Computed values

Compound  System  Functional  Remark  O 1s XPS binding energy referred to the vacuum level of the surface before adsorption and calibrated to a single measured peak [eV]  O 1s binding energy shift relative to the substrate peak [eV]
dehydrated a-SiO₂ (strained, exposed Si sites, 1.4 free OH nm⁻²)  surface O atom (bonded to H and Si, and to Hf of the adsorbate; 0.3 Å below the adsorbate-free surface's top heavy atom) beside intact adsorbed HfCl4, coverage 0.69 per nm²  HSE06 ΔSCF on r2SCAN+rVV10 geometries  its lab check passed, but had no case like this; one small patch, and a learned potential made the glass; the surface is metastable, as it has a lower form; at best metastable, as a reacted form is lower  539.70  1.55